DFT results

r²SCAN with HSE06 band edges predicts that Re incorporated on the Ce sublattice in ceria (CeO<sub>2</sub>) (space group Fm-3m) (under the most favourable growth conditions for the dopant, Δμ_Re = 0 eV and Δμ_Ce = -6.24 eV relative to the elemental phases) (remark: not checked against measurements) has a formation energy with Fermi level at valence band top (charge +3) of -5.75 eV, a formation energy with Fermi level at valence band top (charge +2) of -3.63 eV, a formation energy with Fermi level at valence band top (charge +1) of -1.23 eV and a formation energy with Fermi level in mid gap of -0.31 eV. HSE predicts that C incorporated on the Al sublattice in monoclinic Al<sub>7</sub>BN<sub>8</sub> (space group Cm) (chemically ordered alloy, 4b position with a first shell of 4 N at a mean radius of 1.90 Å, each μ fixed at its elemental-phase value) (remark: not checked against measurements) has a formation energy with Fermi level at valence band top (charge -3) of 18.65 eV. r²SCAN with HSE06 band edges gives Ba on Ti's site in tetragonal PbTiO3 (space group P4mm) (in the growth that favours it most, with chemical potentials relative to the elements of -5.7 eV for Ba and -8.05 eV for Ti) (remark: not converged with the cell's size; not checked against measurements) a formation energy with Fermi level at valence band top (charge 0) of 4.40 eV, a formation energy with Fermi level at valence band top (charge -2) of 5.44 eV and a formation energy with Fermi level in mid gap of 2.39 eV. r²SCAN with HSE06 band edges gives Be incorporated on the Al sublattice in luzonite AlGa<sub>3</sub>As<sub>4</sub> (chemically ordered alloy, growth conditions giving the lowest formation energy, Δμ(Be) = -0.1 eV, Δμ(Al) = -0.94 eV with respect to elemental Be and Al) (remark: not checked against measurements) a formation energy with Fermi level at valence band top (charge -1) of 0.63 eV and a formation energy with Fermi level in mid gap of -0.21 eV. r²SCAN+rVV10 with HSE06 band edges predicts that Ag incorporated on the Mo sublattice in rhombohedral MoS<sub>2</sub> (under the most favourable growth conditions for the dopant, Δμ_Ag = -0.12 eV and Δμ_Mo = -2.82 eV relative to the elemental phases) (remark: the defect may not keep this charge in a larger cell; not checked against measurements) has a formation energy with Fermi level at valence band top (charge +2) of 4.66 eV. r²SCAN with HSE06 band edges gives Pd at an interstitial site in monoclinic Al<sub>7</sub>GaN<sub>8</sub> (space group Cm) (alloy with ordered site occupancies, growth conditions best suited to forming the defect, μ_Pd − μ_Pd(elemental) = -1.05 eV) (remark: a lower state may be missing; not checked against measurements) a formation energy with Fermi level at valence band top (charge +1) of 6.11 eV, a formation energy with Fermi level at valence band top (charge -1) of 12.77 eV, a formation energy with Fermi level at valence band top (charge -2) of 17.67 eV and a formation energy with Fermi level at valence band top (charge -3) of 23.56 eV. r²SCAN+rVV10 with HSE06 band edges predicts that Ca on As's site in As2Se3 (space group C2/m) (on the 4i site with 6 Se neighbours at a mean 2.68 Å, in the growth that favours it most, with chemical potentials relative to the elements of -4.65 eV for Ca and -0.31 eV for As) (remark: not checked against measurements) has a formation energy with Fermi level at valence band top (charge -1) of 1.04 eV and a formation energy with Fermi level in mid gap of 0.51 eV. r²SCAN with HSE06 band edges gives Cu incorporated on the Ga sublattice in cubic Al<sub>3</sub>GaP<sub>4</sub> (space group P-43m) (chemically ordered alloy, growth conditions giving the lowest formation energy, Δμ(Cu) = -0.08 eV, Δμ(Ga) = -0.84 eV with respect to elemental Cu and Ga) (remark: the defect may not keep this charge in a larger cell; not checked against measurements) a formation energy with Fermi level at valence band top (charge +2) of 2.51 eV. r²SCAN with HSE06 band edges + a hydrogenic model with r²SCAN's band mass gives Br incorporated on the S sublattice in cubic Zn<sub>4</sub>SeS<sub>3</sub> (space group P-43m) (chemically ordered alloy, growth conditions giving the lowest formation energy, Δμ(Br) = -1.57 eV, Δμ(S) = -1.97 eV with respect to elemental Br and S) (remark: not checked against measurements) a formation energy with Fermi level at valence band top (charge 0) of 1.63 eV. r²SCAN with HSE06 band edges gives Ni incorporated on the Ga sublattice in cubic AlGa<sub>7</sub>As<sub>8</sub> (space group F-43m) (ordered alloy, substitution at a 4a site surrounded by 4 arsenic atoms on average 2.46 Å away, grown to best favour this substitution, with nickel and gallium chemical potentials of -0.36 and -0.67 eV referenced to the pure elements) (remark: the defect may not keep this charge in a larger cell; not checked against measurements) a formation energy with Fermi level at valence band top (charge -3) of 5.12 eV. r²SCAN with HSE06 band edges predicts that Ga incorporated on the Ti sublattice in rhombohedral TiZrPb<sub>2</sub>O<sub>6</sub> (space group R3m) (under the most favourable growth conditions for the dopant, Δμ_Ga = -3.57 eV and Δμ_Ti = -8.05 eV relative to the elemental phases) (remark: not checked against measurements) has a formation energy with Fermi level at valence band top (charge +1) of 1.55 eV and a formation energy with Fermi level at valence band top (charge 0) of 1.62 eV. r²SCAN with HSE06 band edges predicts that Sc incorporated on the Al sublattice in tetragonal AlInP<sub>2</sub> (space group P-4m2) (under the most favourable growth conditions for the dopant, Δμ_Sc = -3.39 eV and Δμ_Al = -1.49 eV relative to the elemental phases) (remark: not checked against measurements) has a formation energy with Fermi level at valence band top (charge 0) of 1.31 eV, a formation energy with Fermi level at valence band top (charge -1) of 3.67 eV and a formation energy with Fermi level in mid gap of 1.31 eV. r²SCAN+rVV10 with HSE06 band edges predicts that Mn incorporated on the Cd sublattice in wurtzite CdS (under the most favourable growth conditions for the dopant, Δμ_Mn = -0.76 eV and Δμ_Cd = 0 eV relative to the elemental phases) (remark: not converged with the cell's size; not checked against measurements) has a formation energy with Fermi level at valence band top (charge +1) of -0.16 eV. r²SCAN+rVV10 with HSE06 band edges predicts that Co incorporated on the Bi sublattice in paraguanajuatite (Bi<sub>2</sub>Se<sub>3</sub>) (under the most favourable growth conditions for the dopant, Δμ_Co = -0.26 eV and Δμ_Bi = -0.43 eV relative to the elemental phases) (remark: the defect may not keep this charge in a larger cell; not checked against measurements) has a formation energy with Fermi level at valence band top (charge +4) of 2.40 eV and a formation energy with Fermi level at valence band top (charge +1) of 1.74 eV. r²SCAN+rVV10 with HSE06 band edges predicts that Al at an interstitial site in alpha-MoO<sub>3</sub> (space group Pnma) (at the chemical-potential limit giving the lowest formation energy, Δμ(Al) = -6.17 eV (elemental reference)) (remark: a lower state may be missing; not checked against measurements) has a formation energy with Fermi level at valence band top (charge +3) of -5.42 eV and a formation energy with Fermi level at valence band top (charge +1) of -1.36 eV. r²SCAN with HSE06 band edges gives H at an interstitial site in zinc blende ZnS (at the chemical-potential limit giving the lowest formation energy, Δμ(H) = -0.71 eV (elemental reference)) (remark: not checked against measurements) a formation energy with Fermi level at valence band top (charge +1) of 0.45 eV, a formation energy with Fermi level at valence band top (charge 0) of 3.04 eV, a formation energy with Fermi level at valence band top (charge -1) of 4.76 eV and a formation energy with Fermi level in mid gap of 2.14 eV.